Calculated properties

MnCo3Pd2Ni2 (P-4m2)
functional: HSE12s
calculated band gap: 0.00 eV

TiNi3Ge2 (P63/mmc), -2.4% strain applied along the [0001] axis
functional: r2SCAN meta-GGA
volume: 12.4 Å³/atom

NaBiAg2Cl6 (R3), pressure: 6 GPa
functional: TASK
calculated band gap: 3.99 eV

FeSeO (P21/c)
functional: PET-OMat-S (machine-learned potential)
shear modulus (Hill average): 29.00 GPa
Young's modulus (Hill average): 76.36 GPa
Poisson's ratio (Hill average): 0.317
longitudinal speed of sound in a polycrystal: 4.533 km/s
transverse speed of sound in a polycrystal: 2.348 km/s
elastic Debye temperature: 311.4 K

WAlO4 (Cmmm)
functional: optB88-vdW
density of states within about 0.2 eV of the Fermi level: 0.197 states/eV per atom

LiYBr4 (P2/m)
functional: HSE06+D3
shortest distance from Y to its first shell of neighbours: 2.740 Å
longest distance from Y to its first shell of neighbours: 2.819 Å

TaWMo4RhIr (Pmm2)
functional: HSE06 hybrid DFT
density of states within about 0.2 eV of the Fermi level: 0.774 states/eV per atom

thiourea phase V (thiocarbamide), pressure: 4.5 GPa
functional: DD-RSH-CAM
calculated band gap: 5.47 eV

γ-tungstic oxide, under +4.5% shear between [010] and [001]
functional: HSE06 hybrid DFT
calculated band gap: 2.89 eV
experimental value: WO3 (P21/c): band gap = 2.6 eV (n-type)

NbPtSe2Te2 (P-3m1)
functional: r²SCAN+rVV10
density of states within about 0.2 eV of the Fermi level: 0.395 states/eV per atom

CsOsBr6 (R-3m)
functional: MACE-MPA-0 (machine-learned potential)
volume: 39.2 Å³/atom

Ta7Ge (Pm-3)
functional: r2SCAN meta-GGA
density: 15.65 g/cm³
mean distance to the nearest neighbour: 2.664 Å
lattice constant a: 5.218 Å
mean distance from the Ta site to its first shell of neighbours: 3.017 Å

TiAl7 (Fm-3m), +2% biaxial strain in the (001) plane
functional: OFR2
volume: 16.1 Å³/atom

RhMgIn3 (Pm-3m)
functional: HSE06 hybrid DFT
calculated band gap: 0.00 eV

AgNa2VSe4 (I-42m)
functional: PET-OMat-S+D3(BJ) (machine-learned potential)
remark: without LO-TO splitting
highest zone-center phonon frequency: 342 cm-1

TaCo4Si5 (P4/mmm)
functional: r2SCAN meta-GGA
bulk modulus: 230 GPa